First-principles data

## Cd3Be3SSe5 (P3m1)
WC results
electron effective mass m*: 0.15 m₀